Simulation summary

Crystal & Symmetry & Case & Method & ⟨d$_{NN}$⟩ [Å] & d$_{min}$(Nb–first shell) [Å] & Maximum distance from Nb to its first-shell neighbors [Å] \\
\hline
monoclinic ScNb$_2$O$_6$ & P2$_1$ & uniaxially strained by +2% along [100], zero transverse strain & r2SCAN meta-GGA & 1.995 & 1.934 & 2.093 \\